First-principles data

| formula | system | method | remark | adlayer thickness from the outermost atom of the uncoated surface to that of the adsorbates, disregarding hydrogen [Å] |
|---|---|---|---|---|
| pristine Cu(100) | ordered monolayer of the thiol C11H24S (R-SH → RS* + ½ H2, R = undecyl), 5.26 molecules per nm², 2 per cell | rev-vdW-DF2 | this kind of calculation missed its lab check; without the metal adatoms that real thiolates bind | 14.8 |
| pristine Mo(110) | ordered monolayer of the thiol C11H24OS (R-SH → RS* + ½ H2, R = 11-hydroxyundecyl), 3.58 molecules per nm², 1 per cell | rev-vdW-DF2 | this kind of calculation missed its lab check | 11.7 |